## Ni2PtSi (I4/mcm)
DFT-PBEsol results
Allen–Dynes logarithmic average frequency: 17.5 meV
electron–phonon coupling constant times mean square phonon energy: 41 meV²